Computed values

Crystal	Space group	System	Functional	Remark	Result
HgRhNiIn	F-43m	on the lattice of MgRhNiIn	HSE06	without LO-TO splitting	ω_max(Γ) 204 1/cm
Br1 I1 K4 O1	#107	-	HSE06	-	cell volume per atom 34 A^3/atom
Hg1 N2	#12	-	LDA	doubtful: it includes the strain energy of another functional's geometry	E_form 0.1 eV/atom
Ca1 F1 H1 O1	#160	+1.6% biaxial strain in the (0001) plane, other dimensions held	vdW-DF3-opt2	-	lowest optical-branch frequency at the BZ center (negative for an imaginary mode) 226.5 1/cm
In1 Ni2 Pd1 Sb1	#156	at 7.5 GPa	HSE06	-	calculated VBM–CBM gap 0.0 eV
Cu2 Nb1	#71	-	PET-OMat-S (machine-learned potential)	doubtful: it relaxed to a cell whose proportions differ from the given one's by over 8%	cell volume per atom 14 A^3/atom
TaAl	P63/mmc	-	PBEsol	-	B0 165 GPa
Mo4S3SeTe4	P3m1	-	rVV10	-	lowest optical-branch frequency at the BZ center (negative for an imaginary mode) 15.04 1/cm
Ga2 Si1 Zr1	#123	-	PET-MAD-S 1.6 (machine-learned potential)	-	lowest optical-branch frequency at the BZ center (negative for an imaginary mode) -168.9 1/cm
Al4 As3 N1	#38	+2% biaxial strain in the (010) plane	PBEsol	-	strain energy 6.796 meV/atom; half-trace of the in-plane stress tensor (compression negative) 2.831 GPa
C4 Hf1 Nb1 W2	#25	-	PBEsol	-	B0 335 GPa
ScAlN2	P4/nmm	-	PBEsol	-	B0 224 GPa
Ag1 Ba1 Cu1 Sr1	#216	-	HISS	without LO-TO splitting	ω_max(Γ) 106 1/cm
F6 Mn1 Zr1	#148	on the lattice of MnVF6	r2SCAN	-	magnetization M 0.6 μ_B/atom
Co2NbSi2	I4/mmm	on the lattice of Co2HfSi2	HSE06	-	lowest optical-branch frequency at the BZ center (negative for an imaginary mode) 116.0 1/cm
Ba2 Nb2 O7	#12	-	LDA	-	hole effective mass mh* harmonically averaged over directions 2.323 mₑ
Al3 Pt1	#194	-	LDA	-	E_form -0.5 eV/atom
Al3 In2 Ir1 Sc3	#189	-	TM	-	cell volume per atom 19 A^3/atom
ordered Ge0.3Si0.7	#160	-0.75% biaxial strain in the (0001) plane	AM05	-	cell volume per atom 21 A^3/atom
BaAuH3	R3m	-	PBEsol	doubtful: two programs disagree under PBEsol	total (electronic + ionic) dielectric constant 24
Co1 O2 Pt1	#166	+2.4% biaxial strain in the (0001) plane	PET-MAD-S 1.6 (machine-learned potential)	-	lowest optical-branch frequency at the BZ center (negative for an imaginary mode) 151.6 1/cm
ordered HfGa0.5Al0.5	#225	-	PBEsol	-	cell volume per atom 18 A^3/atom
BaInP	P3m1	on the lattice of SrInP	BLYP+D3	-	calculated VBM–CBM gap 0.6 eV
Hf1 O6 Zr2	#8	-	HSE06	-	calculated min. direct gap 5.675 eV